Calculated properties

formula & symmetry & functional & remark & magnetic moment [μ_B/atom] \\
\hline
orthorhombic stannous chlorofluoride & Pnma, No. 62 & rev-vdW-DF2 & - & 0.00 \\
SrCa2Sb2 & P-3m1 & r2SCAN+rVV10 & - & 0.00 \\
hexagonal InHf4N3 & P6_3/mmc, No. 194 & DFT (r2SCAN) & - & 0.00 \\
cubic DyPd2Tl & Fm-3m, No. 225 & DFT (r2SCAN) & 4f moments left out & 0.00 \\